Simulation summary

| crystal | case | theory | remark | result |
|---|---|---|---|---|
| gaseous SrH2 | name: strontium dihydride | ωB97X-D3(BJ) | - | harmonic wavenumber (mode 1 of 3 in ascending order) 284 cm-1; harmonic wavenumber (mode 2 of 3 in ascending order) 1165 cm-1; harmonic wavenumber (mode 3 of 3 in ascending order) 1238 cm-1 |
| clean silicon (100) surface with p(2×2) dimer buckling | band of the antisymmetric C-H stretch of CH3 bonded to N (the higher in wavenumber of 2 such; 2 modes per cell) at the reacting site after the step SiMe3(NMe2) → SiMe3* + NMe2*, A<sub>cell</sub> = 1.2 nm² | r2SCAN+rVV10 | the product may have lower forms | harmonic wavenumber of the band's lowest mode 3078 cm-1; harmonic wavenumber of the band's highest mode 3087 cm-1 |
| tetragonal polymorph of HfO<sub>2</sub> (P42/nmc) with cerium replacing 9.38% of the host cations | zero pressure, one Hf<sub>29</sub>Ce<sub>3</sub>O<sub>64</sub> SQS | DFT (LDA) | the same calculation in r2SCAN+rVV10 missed its lab check; functionals disagree widely | mean static permittivity (at fixed strain) 46.1; lowest principal static permittivity (at fixed strain) 21.9; middle principal static permittivity (at fixed strain) 50.0; highest principal static permittivity (at fixed strain) 66.5 |
| anosovite-type tantalum(V) nitride | Al<sub>i</sub> | HSE06 + a hydrogenic model with r2SCAN's band mass | a lower state may be missing; this method missed its lab check | transition level above valence band (+3/+2) 2.24 eV; transition level below conduction band (+3/+2) 0.03 eV; transition level above valence band (+2/+1) 2.26 eV; transition level below conduction band (+2/+1) 0.01 eV; transition level above valence band (+1/0) 2.27 eV; transition level below conduction band (+1/0) 0.00 eV |
| diamond (carbon) | F<sub>C</sub>, neutral charge state, 1 unpaired electron, defect concentration 1 × 10²⁰ cm⁻³, T = 300 K, RTA | HSE06 (partly with r2SCAN force constants) + T-matrix and Boltzmann transport | the same calculation in r2SCAN missed its lab check; leaves out scattering by the defect's spin or reorientation; from a small supercell, whose images affect the defect strongly | phonon frequency (below which 50% of the heat is carried) 5.1 THz; phonon mean free path (below which 50% of the heat is carried) 2500 nm |
| hydroxylated (101) surface of α-cristobalite SiO<sub>2</sub>, 4.9 OH nm⁻², all single silanols | reaction O-SiMe2(NMe2)* + MeOH → O-SiMe2(OMe)* + HNMe2 (co-reactant's ligand exchange; following O-H* + SiMe2(NMe2)2 → O-SiMe2(NMe2)* + HNMe2; the grafted Si is bonded to one O of the surface), lateral cell area of 1.63 nm² | ωB97M-V//r2SCAN+rVV10 | not checked against measurements; the by-product is still bonded | reaction energy (from the separated reactants to the adsorbed products, before desorption) 0.26 eV |
| WF<sub>6</sub> adsorbed on bare TiSi<sub>2</sub>(001), Strukturbericht type C54 | molecularly adsorbed at 0.64 per nm² | r2SCAN+rVV10 | the thin slab distorts; the surface is metastable, as it has a lower form; at best metastable, as a reacted form is lower in r2SCAN+rVV10 | shortest bond from adsorbate W to surface Ti 2.75 Å; shortest bond from adsorbate W to surface Si 2.55 Å; shortest bond from adsorbate F to surface Ti 1.94 Å; largest change in W-F bond length on adsorption 0.316 Å |
| SiCl<sub>4</sub> on wurtzite-type ZnO(10-10) bearing 3.0 singly coordinated OH, 3.0 bridging OH and 3.0 molecular H<sub>2</sub>O per nm² | molecularly adsorbed at 0.75 per nm² | r2SCAN+rVV10 | partly dissociated, with a bond stretched by over 18%; at best metastable, as a reacted form is lower in r2SCAN+rVV10; a bond of the surface opens | shortest bond from adsorbate Cl to surface Zn 2.45 Å; shortest bond from adsorbate Si to surface O 1.75 Å; shortest hydrogen bond (O-H···Cl, from the surface's H to the acceptor) 2.15 Å; largest change in Si-Cl bond length on adsorption 0.413 Å |
| CH<sub>2</sub>C(O)CHC(C)O* + O* → CHC(O)CHC(C)O* + OH* step on the (111) surface of Mo | - | r2SCAN+rVV10//rev-vdW-DF2 | not checked against measurements | reaction energy (each species adsorbed separately) 0.73 eV |
| the gas-phase oxidative addition Ru(cymene) + H2 → RuH2(cymene) | cymene: p-cymene | collision theory for hard spheres 5 Å across | not checked against measurements; no saddle was found, and the real rate may be far lower; needs a change of spin, so may be far slower; may be far slower at low pressure | log10 of an upper bound on the rate constant in cm³ molecule⁻¹ s⁻¹ (100 °C, singlet path, high-pressure limit) -8.8; log10 of an upper bound on the rate constant in cm³ molecule⁻¹ s⁻¹ (200 °C, singlet path, high-pressure limit) -8.8; log10 of an upper bound on the rate constant in cm³ molecule⁻¹ s⁻¹ (300 °C, singlet path, high-pressure limit) -8.7; log10 of an upper bound on the rate constant in cm³ molecule⁻¹ s⁻¹ (400 °C, singlet path, high-pressure limit) -8.7 |
| a free-standing (100) film of 4 cation layers cut from polar orthorhombic (Pca21) Hf0.5Zr0.5O2 | polar axis c, Hf and Zr in alternate planes, with 2 H2O taken up on each face per 26 Å² cell | r2SCAN+rVV10 | not checked against measurements; sensitive to the arrangement of H | vacuum level at the polarization's positive face minus that at its negative face -0.31 eV; change in ionisation energy from the bare film (from the bulk band edge, mean of both faces) -1.58 eV |
| (-111) face of β-ZrF<sub>4</sub> | reaction Zr(C2H5)* + F* + Zn(C2H5)2(g) → Zr(C2H5)2* + ZnF(C2H5)(g) at a top Zr atom (originally bonded to 6 F), A = 1.80 nm² per surface cell | HSE06-D3(BJ)//r2SCAN+rVV10 | not checked against measurements | reaction energy of the ligand's uptake 1.49 eV |
| isolated V⁰–Hf⁰ atom pair | lowest potential curve found, separated-atom asymptote set to zero | scalar-relativistic MP2 | not checked against measurements; lacks spin-orbit coupling, which matters here; less sure, as one determinant describes the pair poorly | interaction energy (1.8 Å apart) -0.600 eV; interaction energy (2 Å apart) -0.758 eV |
| a-Al<sub>2</sub>O<sub>3</sub> with an OH site density of 7.2 sites/nm² | MoF6 adsorbed on a full inhibitor layer of ethanol (bound by EtOH + OH* → C2H5O* + H2O; 5.4 per nm²), 10 Pa gas pressure, 1.11 nm² cell | transition-state theory on r2SCAN+rVV10 | not checked against measurements; one patch of a glass that a learned potential made; the adsorbed precursor has a lower state, perhaps behind a barrier; the slab has a lower form; with estimated vibrations | log10 of the equilibrium fractional coverage by the intact molecule, ignoring reactions (400 °C) -9.2 |
| zinc blende AlN co-doped with 16.7% Zn and 8.33% V on the cation sites | zero pressure, one Al<sub>36</sub>Zn<sub>8</sub>V<sub>4</sub>N<sub>48</sub> SQS | DFT (LDA) | not checked against measurements | lattice constant a 4.378 Å |
| the reaction SiClOH* → SiOH* + Cl* on Si-terminated tetragonal MoSi2(112) | - | harmonic transition-state theory on optB88-vdW//rev-vdW-DF2 | the same calculation in rev-vdW-DF2 missed its lab check on barriers; the surface itself rearranges; a lower minimum than the products' lies just after the saddle | log10 of the backward rate constant in s⁻¹ (300 °C, per site at unit coverages) 8.6 |